First-principles data

According to PET-MAD-S 1.6 (machine-learned potential), Ti3MoC4 (space group R-3m, #166) has a B_0 of 251 GPa. At the SevenNet-l3i5 (machine-learned potential) level, YInIr2O7 (space group Imma, #74) shows a B_0 of 190 GPa. At the r²SCAN level, TiMnIrRu (space group P4_2/mmc, #131) shows a B_0 of 227 GPa. According to PET-OMat-S (machine-learned potential), SrLi2Au2Al2 (space group R-3m, #166) has a B_0 of 42 GPa. At the HSE06 level, MoAlGe (space group I4mm, #107) shows a B_0 of 173 GPa. According to PET-OMat-S (machine-learned potential), BaAgAl2 (space group R-3m, #166) has a B_0 of 40 GPa. According to PET-OMat-S (machine-learned potential), Pd5ZnAl2 (space group Cmmm, #65) has a B_0 of 153 GPa. According to PET-OMat-S (machine-learned potential), Mg3Cu2Pb2P4 (space group P-3m1, #164) has a B_0 of 52 GPa. According to PBEsol, NaCaLaBr6 (space group P3) has a B_0 of 35 GPa. At the PBEsol level, MgAgAlSe3 (space group Cm) shows a B_0 of 55 GPa. According to LDA, Zr2FeN (space group P6_3/mmc, #194) has a B_0 of 189 GPa. At the SevenNet-l3i5 (machine-learned potential) level, UNi6Ge6 (space group P6/mmm, #191) shows a B_0 of 136 GPa. At the PET-OMat-S (machine-learned potential) level, Fe2NiZnN (space group P4/mmm, #123) shows a B_0 of 154 GPa. According to PBEsol, PuIr3B2 (space group P6/mmm, #191) has a B_0 of 271 GPa. At the PET-OMAD-S (machine-learned potential) level, Sn5C2Ge3 (space group R3m, #160) shows a B_0 of 68 GPa. According to PET-OMat-S (machine-learned potential), W2Fe3As (space group P63/mmc) has a B_0 of 224 GPa. At the r²SCAN level, Mg4PdPt2 (space group R-3m, #166) shows a B_0 of 96 GPa. At the PBEsol level, CrMn2Pt (space group Fm-3m, #225) (remark: doubtful) shows a B_0 of 141 GPa. At the HSE06 level, Ru3PtAl4 (space group Pmmm, #47) shows a B_0 of 224 GPa. At the SOGGA level, Ru3GaC (space group Pm-3m, #221) (keeping the Co3GaC lattice) shows a B_0 of 724 GPa. According to PET-MAD-S 1.6 (machine-learned potential), TiZnPt10P2 (space group I4/mmm, #139) has a B_0 of 205 GPa. At the PBEsol level, MnRh2S4 (space group Fd-3m, #227) shows a B_0 of 94 GPa. According to vdW-DF, SnHfBr6 (space group C2/m, #12) has a B_0 of 14 GPa. According to HSE06, Zr5SnN8 (space group F-43m) has a B_0 of 216 GPa.